Computed values

DD-PBE0 on HSE06 geometries run on rutile GeO2 (P4_2/mnm, tetragonal), N_O–N_O pair, charge 0, spin 1, about C2h symmetry, nucleus: Ge with 5 O at 1.86 to 1.92 Å and 1 N at 1.91 Å, 1.91 Å from the atom with the most spin, mean of 4 alike finished: e²qQ/h of ⁷³Ge = 33.0 MHz, site spin magnetisation (Voronoi-cell integration) = -0.006 electrons